| crystal | case | theory | remark | result |
|---|---|---|---|---|
| 1.0×10²¹ cm⁻³ B-doped SiC (polytype 4H, P63mc, Si-site dopant fraction 2.08%) | periodic array of neutral dopants, site beside 4 C (hexagonal), at the undoped r2SCAN lattice, site symmetry 3m | DFT-r2SCAN | not checked against measurements; another form is close in energy, and other methods may prefer it | avg. NN bond length at the B atom 1.768 Å; shortest distance from B to an atom in its first coordination shell 1.765 Å; d_max(B–NN) 1.777 Å; B off-centering distance 0.00 Å; average distance from the original host atom to its nearest neighbors before substitution 1.888 Å; mean stress-free linear lattice strain -0.211 % |
| B-doped InAs (F-43m, 6.25% of In sites substituted, 1.1×10²¹ cm⁻³) | dopants: neutral and periodic, lattice: undoped r2SCAN+rVV10, site symmetry: -43m | DFT-r2SCAN | not checked against measurements | avg. NN bond length at the B atom 2.192 Å; B off-centering distance 0.00 Å; average distance from the original host atom to its nearest neighbors before substitution 2.634 Å |
| ZnO (hexagonal, P63mc) with 6.25% B occupancy on the Zn site (2.6×10²¹ cm⁻³) | neutral dopant in a 3m configuration, repeated periodically, cell clamped at the dopant-free r2SCAN lattice | DFT-r2SCAN | not checked against measurements | avg. NN bond length at the B atom 1.540 Å; shortest distance from B to an atom in its first coordination shell 1.527 Å; d_max(B–NN) 1.544 Å; B off-centering distance 0.04 Å; average distance from the original host atom to its nearest neighbors before substitution 1.973 Å |
| 3.0×10²¹ cm⁻³ B-doped SiC (polytype 4H, P63mc, C-site dopant fraction 6.25%) | periodic array of neutral dopants, site beside 4 Si (quasi-cubic), at the undoped r2SCAN lattice, site symmetry 3m | DFT-r2SCAN | not checked against measurements; another form is close in energy, and other methods may prefer it | avg. NN bond length at the B atom 1.934 Å; shortest distance from B to an atom in its first coordination shell 1.914 Å; d_max(B–NN) 1.941 Å; B off-centering distance 0.03 Å; average distance from the original host atom to its nearest neighbors before substitution 1.887 Å; mean stress-free linear lattice strain 0.471 % |
| 3C-SiC (F-43m) with B on 3.12% of the Si sites (1.5×10²¹ cm⁻³) | periodic array of neutral dopants, at the undoped r2SCAN lattice, site symmetry -43m | DFT-r2SCAN | not checked against measurements | avg. NN bond length at the B atom 1.769 Å; B off-centering distance 0.00 Å; average distance from the original host atom to its nearest neighbors before substitution 1.887 Å |